DFT results

crystal & space group & method & intensity reflection coefficient at 450 nm [%] & intensity reflection coefficient at 550 nm [%] & intensity reflection coefficient at 633 nm [%] & intensity reflection coefficient at 650 nm [%] \\
\hline
Ca$_{2}$CuGe$_{4}$Ir$_{3}$ & #115 & r2SCAN & 47 & 54 & 70 & 71 \\
Mg$_{5}$Pt$_{10}$Si$_{16}$ & #216 & r2SCAN & 50 & 45 & 46 & 47 \\
Ag$_{2}$Ca$_{3}$Ge$_{3}$ & #63 & r2SCAN & 51 & 46 & 46 & 45 \\
FeNbV & #74 & r2SCAN & 57 & 63 & 62 & 62 \\
CoTaTe$_{5}$ & #63 & r2SCAN+rVV10 & 41 & 42 & 44 & 44 \\
AuGaGe & #186 & r2SCAN & 59 & 51 & 44 & 44 \\
Nb3V2W4 & P-3m1 & r2SCAN & 58 & 58 & 60 & 60 \\
CNbPV & #187 & r2SCAN & 49 & 49 & 54 & 55 \\
IrLaPRhSn & #129 & r2SCAN & 42 & 49 & 48 & 49 \\
Sc3Ag4Ge2Si2 & Immm & r2SCAN & 50 & 51 & 51 & 51 \\
Al$_{16}$Mg$_{6}$Ni$_{7}$ & #225 & r2SCAN & 57 & 61 & 63 & 63 \\
CuRhZr$_{4}$ & #65 & r2SCAN & 59 & 61 & 63 & 63 \\
La$_{2}$Ni$_{2}$Sb & #127 & r2SCAN & 48 & 53 & 53 & 53 \\
LaNiRu2Ga4 & R-3m & r2SCAN & 51 & 51 & 50 & 51 \\
Ga3Sn & I4/mmm & r2SCAN & 89 & 89 & 87 & 86 \\
Sc2RuBi & P4/mmm & r2SCAN & 50 & 51 & 54 & 55 \\